First-principles data

According to LAK ΔSCF on r2SCAN geometries, the nearest metal to an H on metal at an O vacancy holding two H (charge 0) in glassy InGaZnO₄ (remark: not checked against measurements; a learned potential made the glass; some sites include a lasting rearrangement of the glass) has a mean Ga 2p core-level binding-energy shift over 7 Ga sites (relative to the Ga mean in the defect-free film) of 0.08 eV, a Ga 2p CLS (min. of 7 Ga sites, site BE minus average Ga BE in the defect-free film) of -0.31 eV, a Ga 2p core-level shift (CLS) from the mean Ga 2p BE of the defect-free film, maximum across the 7 sites that are Ga of 0.28 eV, a Ga 2p ΔBE spread (1σ over the 7 selected sites that are Ga) of 0.22 eV, a mean In 3d core-level binding-energy shift over 8 In sites (relative to the In mean in the defect-free film) of 0.04 eV and an In 3d CLS (min. of 8 In sites, site BE minus average In BE in the defect-free film) of -0.21 eV.